First-principles data

Calculations on V7Si (I4/mmm) with r2SCAN meta-GGA yield a unit cell dimension a of 4.218 Å, a c-axis length of 11.83 Å, a mass per unit volume of 6.071 g cm⁻³ and a mean nearest-neighbour (NN) spacing of 2.558 Å.

Calculations on Ni<sub>2</sub>CoCuIn<sub>2</sub> intermetallic (P3m1, no. 156) with DFT (PBEsol) yield an average volume per atom of 13.5 A^3/atom.